Crystal; Symmetry; System; Theory; Remark; γ_surf [J/m²]
Cd2Hg2ZnSe5 (100); I-4m2; 8.5 Å slab; r2SCAN+rVV10; doubtful: it includes the strain energy of another functional's geometry; 0.4
MgNi2H3 (110); Cmce; 4.0 Å slab; r2SCAN+rVV10; doubtful: it includes the strain energy of another functional's geometry; 1.2
Ta2Mo5 (10-11); R-3m; 3.8 Å slab; PBEsol; -; 3.3
MgAuBiTe3 (100); P21/m; 8.4 Å slab; TM; doubtful: it includes the strain energy of another functional's geometry; 0.2
HfTi2Al4 (101); I4/mmm; 16.6 Å slab; PBEsol; -; 1.9
hexagonal gadolinium sesquioxide (11-20); P-3m1; 3.7 Å slab; rigid-ion Morse (force field); -; 1.1
BeZnS2 (100); Pna21; 12.4 Å slab; SCAN+rVV10; doubtful: it includes the strain energy of another functional's geometry; 0.7
TaNbC2; I41/amd; (001) surface, 11.1 Å film; PET-OMAD-S (machine-learned potential); -; 1.6